Task: estimate the PBEsol result for the band of the Si-O stretch of O bonded to Ga and Si (mixed with the Ga-O stretch of O bonded to Ga and Si; one mode per cell) at the reacting site after the step Ga-O-H* + HfCl4 → Ga-O-HfCl3* + HCl (earlier: GaMe3 binds at O-H and loses Me as CH4, then H2O replaces the grafted group's Me with OH, releasing CH4 (twice)) on (101) surface of α-cristobalite SiO2 with 4.9 Q³ silanols/nm² (supercell cross-section 1.6 nm²) (remark: such values missed their lab check in r2SCAN+rVV10; another conformer than in r2SCAN+rVV10; the product may have lower forms).
Answer: harmonic wavenumber 1064 cm-1

Q: What does r²SCAN give for N_{As}–V_{Ga} in zinc-blende GaAs (charge -1, C3v symmetry, local vibrational mode: the 2nd highest of 2) (remark: the ground state's spin is unsure; the cell may be too small)?
A: The harmonic wavenumber is 304 cm-1, the harmonic wavenumber (64-site cell, one k-point) is 300 cm-1 and the harmonic wavenumber (¹⁵N in place of ¹⁴N at the defect's N) is 298 cm-1.

Q: What does PBEsol give for the band of the umbrella of CH3 bonded to Ir (one mode per cell) at the reacting site after the step SiMe3* → SiMe2* + Me* (earlier: SiMe3(NMe2) dissociates at its bond to NMe2) on bare Ir(111) surface (supercell cross-section 1.0 nm²) (remark: such values missed their lab check in r2SCAN+rVV10; the product may have lower forms)?
A: The harmonic wavenumber is 1131 cm-1.

Q: What does r²SCAN+rVV10 give for the band of the Hf-O stretch of O bonded to Hf and three La (mixed with the skeletal bend at La bonded to eight O; one mode per cell) at the reacting site after the step O-HfCl3* + H2O → O-HfCl2(OH)* + HCl (earlier: HfCl4 binds at O-H and loses Cl as HCl) on hydroxylated hexagonal La2O3(0001), with 10.0 OH per nm² (1.2 nm² cell) (remark: such values missed their lab check in r2SCAN+rVV10; one of several forms of this termination; the product may have lower forms)?
A: The harmonic wavenumber is 653 cm-1.

Task: estimate the r²SCAN+rVV10 result for the band of the antisymmetric stretch of H bonded to Hf and Si (the lower in wavenumber of 2 such; one mode per cell) at the reacting site after the step O-H* + SiH3(NSi2H6) → O-SiH3* + disilazane on hydroxyl-terminated monoclinic HfO2(-111) with 2.3 terminal and 2.3 bridged OH per nm² (supercell cross-section 1.3 nm²) (remark: such values missed their lab check in r2SCAN+rVV10; the product may have lower forms).
Answer: harmonic wavenumber 1482 cm-1 and harmonic wavenumber with D in place of H 1058 cm-1

Task: estimate the r²SCAN result for a vacancy of P next to interstitial H in zinc-blende GaP [F-43m] (charge 0, C2v symmetry, local vibrational mode: the 3rd highest of 3, a bend or wag of H across its bonds to Ga and Ga) (remark: the cell may be too small; may depend on the cell's size and k-points).
Answer: harmonic wavenumber 712 cm-1 and harmonic wavenumber (D in place of the defect's H) 510 cm-1

Q: What does RPBE give for N_{Ge}–Sn_{Ge} in diamond-cubic Ge (at the measured lattice, charge +1, C3v symmetry, local vibrational mode: the highest of 2)?
A: The harmonic wavenumber (64-site cell, one k-point) is 418 cm-1.

Task: estimate the rev-vdW-DF2 result for the band of the rock of SiH3 bonded to O (mixed with the skeletal bend at SiH3 bonded to O; 2 modes per cell) at the reacting site after the step O-H* + SiH3(NiPr2) → O-SiH3* + HNiPr2 on a-InGaZnO4 (6.9 OH/nm²) (supercell cross-section 1.2 nm²) (remark: such values missed their lab check in r2SCAN+rVV10; one small patch, and a learned potential made the glass; the product may have lower forms).
Answer: harmonic wavenumber (intensity-weighted mean) 702 cm-1

Q: What does rev-vdW-DF2 give for the band of the Si-N stretch of NH2 bonded to Hf and Si (mixed with the motion of the slab's own bonds; 5 modes per cell) at the reacting site before the step N-HfCl3* + NH3 → N-HfCl2(NH2)* + HCl (earlier: HfCl4 binds at N-H and loses Cl as HCl) on β-phase Si3N4 (0001) surface with areal densities of 6.0 NH2/nm² and 6.0 NH/nm² (supercell cross-section 1.5 nm²) (remark: such values missed their lab check in r2SCAN+rVV10)?
A: The harmonic wavenumber (intensity-weighted mean) is 771 cm-1.

Q: What does r²SCAN give for S_{N}–V_{Ga} in wurtzite GaN (charge -2, Cs symmetry, local vibrational mode: the 3rd highest of 4, in a phonon gap) (remark: its lab check passed, but had no case like this)?
A: The harmonic wavenumber is 393 cm-1 and the harmonic wavenumber (³⁴S in place of ³²S at the defect's S) is 388 cm-1.

Task: estimate the rev-vdW-DF2 result for the band of the bend of OH bonded to two Al (mixed with the Mo-F stretch of F bonded to Mo; the 4th highest in wavenumber of 4 such; one mode per cell) at the reacting site after the step O-H* + MoF6 → O-MoF5* + HF on hydroxylated α-Al2O3(0001), with 15.3 bridging OH per nm² (1.4 nm² cell) (remark: such values missed their lab check in r2SCAN+rVV10; the product may have lower forms; less sure, as it couples to atoms that were held).
Answer: harmonic wavenumber 708 cm-1

Q: What does rev-vdW-DF2 give for the band of the umbrella of CH3 bonded to three Ru (one mode per cell) at the reacting site after the step InMe3 → InMe2* + Me* on bare Ru(0001) surface (supercell cross-section 1.0 nm²) (remark: such values missed their lab check in r2SCAN+rVV10; the product may have lower forms)?
A: The harmonic wavenumber is 1158 cm-1.

Task: estimate the r²SCAN result for P_{In}–Sn_{In} in cubic InP [F-43m] (charge +1, Cs symmetry, local vibrational mode: the 9th highest of 11, in a phonon gap) (remark: its lab check passed, but had no case like this).
Answer: harmonic wavenumber 215 cm-1

Task: estimate the PBEsol result for the band of the antisymmetric N-C stretch of CH3 bonded to N (mixed with the rock of CH3 bonded to N; 3 modes per cell) at the reacting site after the step C-H* + Hf(NMe2)4 → C-Hf(NMe2)3* + HNMe2 on diamond (111) face with all top-layer carbon atoms singly terminated by hydrogen (supercell cross-section 0.9 nm²) (remark: the product may have lower forms).
Answer: harmonic wavenumber (intensity-weighted mean) 1168 cm-1

Task: estimate the r²SCAN+rVV10 result for the band of the symmetric C-H stretch of CH3 bonded to N (mixed with the antisymmetric C-H stretch of CH3 bonded to N; 8 modes per cell) at the reacting site after the step Hf(NMe2)4 → Hf(NMe2)3* + NMe2* on bare Al(111) surface (supercell cross-section 1.1 nm²) (remark: such values missed their lab check in r2SCAN+rVV10; the product may have lower forms).
Answer: harmonic wavenumber (intensity-weighted mean) 2924 cm-1, anharmonic wavenumber (Morse estimate) 2790 cm-1 and harmonic wavenumber with D in place of H 2099 cm-1

Task: estimate the HSE06 at r²SCAN's lattice result for C_{Si}–C_{Si} in 4H-SiC (4H polytype, charge +1, C1 symmetry, local vibrational mode: the highest of 5) (remark: may lie within the host's longitudinal optical band).
Answer: harmonic wavenumber 1039 cm-1

Q: What does rev-vdW-DF2 give for the band of the Ir-Si stretch of Si bonded to Ir and three Si (mixed with the motion of the slab's own bonds; one mode per cell) at the reacting site after the step Si-H* + Ir(acac)3 → Si-Ir(acac)2* + Hacac on H/Si(100)-(2×1) at 1 ML coverage (one H on each dimerized Si) (supercell cross-section 1.2 nm²) (remark: the product may have lower forms; less sure, as it couples to atoms that were held)?
A: The harmonic wavenumber is 401 cm-1.

Q: What does rev-vdW-DF2 give for the band of the symmetric Ti-F stretch of F bonded to two Ti (mixed with the motion of the slab's own bonds; 6 modes per cell) on fluorinated rutile TiO2(110), with 5.2 terminal F and 5.2 bridging F per nm² (supercell cross-section 1.1 nm²) (remark: such values missed their lab check in r2SCAN+rVV10; one of several forms of this termination; less sure, as it couples to atoms that were held)?
A: The harmonic wavenumber (intensity-weighted mean) is 527 cm-1.

Q: What does PBEsol give for the band of the N-Hf stretch of Hf bonded to three Cl and N (mixed with the Ti-N stretch of N bonded to Hf and five Ti; one mode per cell) at the reacting site after the step HfCl4 → HfCl3* + Cl* on uncovered TiN(100) (supercell cross-section 1.2 nm²) (remark: such values missed their lab check in r2SCAN+rVV10; the product may have lower forms)?
A: The harmonic wavenumber is 600 cm-1.

Q: What does rev-vdW-DF2 give for the band of the umbrella of CH3 bonded to Si (3 modes per cell) at the reacting site after the step SiMe3(NMe2) → SiMe3* + NMe2* on bare Au(111) (1.2 nm² cell) (remark: such values missed their lab check in r2SCAN+rVV10; the real surface's full reconstruction is left out; the product may have lower forms)?
A: The harmonic wavenumber (intensity-weighted mean) is 1225 cm-1.

Q: What does PBEsol at r²SCAN's lattice give for La on Ca's site next to interstitial H in CaF2 [Fm-3m] (charge 0, C4v symmetry, local vibrational mode: the 2nd highest of 2, 2-fold degenerate)?
A: The harmonic wavenumber is 915 cm-1.